Computed values

La2O2In2Se3S, sheet, on the lattice of La2O2Bi2Se3S / PBE / calculated band gap: 0.00 eV
Mo1 Ni1 W1 (P3m1) / EAM (force field) / shear modulus (Hill average): 39.71 GPa / Young's modulus (Hill average): 107.6 GPa / elastic constant C11: 200.6 GPa / elastic constant C12: 97.31 GPa / elastic constant C13: 75.19 GPa / elastic constant C33: 218.4 GPa
Al1 B2 Ga1 N4 (P-6m2), external pressure of 1 GPa / PBE+D3(BJ) / volume: 11.0 Å³/atom
rhombohedral Bi (R-3m), uniaxial strain ∥ [1-100]: +1.5% / PBEsol / mean transverse strain: -0.525 %
K3 Nb2 O9 Ta1 (Amm2), biaxially strained by +3% in the (100) plane / r2SCAN / calculated band gap: 2.88 eV
Hf3 N4 Ti1 (P21/m), biaxially strained by +2.4% in the (100) plane / PBEsol / lattice constant a: 6.160 Å / lattice constant b: 3.215 Å / lattice constant c: 9.086 Å / density: 11.80 g/cm³ / mean distance to the nearest neighbour: 2.209 Å / shortest distance from Ti to its first shell of neighbours: 2.178 Å
Pt2 Si3 (P-3m1) / PW91 / density of states within about 0.2 eV of the Fermi level: 0.432 states/eV per atom
O6 Si2 Ti1 (C222), external pressure of 2 GPa / LDA / hole mass (harmonic mean over directions): 1.998 m_e
Ge1 In1 (F-43m) / PBE / density of states within about 0.2 eV of the Fermi level: 0.671 states/eV per atom / mean Fermi velocity: 6.930 10⁵ m/s
C1 N1 Ti1 W1 (P3), external pressure of 5 GPa / PBE / lattice constant a: 5.118 Å / lattice constant c: 5.681 Å / density: 9.963 g/cm³ / mean distance to the nearest neighbour: 2.034 Å / shortest distance from Ti to its first shell of neighbours: 2.123 Å / longest distance from Ti to its first shell of neighbours: 2.154 Å
SnSi7C8 (Pm) / PBE / volume: 11.2 Å³/atom
Pt1 Zn1 (P63/mmc) / PET-OMAD-S (machine-learned potential) (remark: without LO-TO splitting) / highest zone-center phonon: 197 cm-1
Hf2 S6 Ti1 (P-3m1), biaxially strained by +0.8% in the (0001) plane / PBE+D3(BJ) / lattice constant a: 3.558 Å / lattice constant c: 16.97 Å / density: 5.330 g/cm³ / mean distance to the nearest neighbour: 2.503 Å / shortest distance from Ti to its first shell of neighbours: 2.455 Å / longest distance from Ti to its first shell of neighbours: 2.455 Å
α-PtO2 (P-3m1), biaxially strained by +2.4% in the (0001) plane / PBE+D3(BJ) / energy relative to the unstrained cell: 17.10 meV/atom / mean in-plane stress, positive in tension: 9.686 GPa
Ca2H2ClBr (P4mm) / optB88-vdW (remark: doubtful) / electron effective mass: 0.76 m_e
In2 La1 Sn1 (P4/mmm) / PET-MAD-S 1.6 (machine-learned potential) / bulk modulus: 42 GPa